Formula, Case, Method, Remark, Lowest eigenvalue of the elastic dipole tensor in charge state 0 (positive for lattice expansion) [eV], Middle principal value of the elastic dipole tensor Pij at q = 0 (positive = expands the crystal) [eV], Largest eigenvalue of the defect force-dipole tensor at charge 0 (positive when the defect expands the lattice) [eV]
wurtzite aluminum nitride, "antisite aluminum on the nitrogen sublattice, in its lowest form at each charge", r²SCAN, not checked against measurements, 24.3, 24.3, 30.6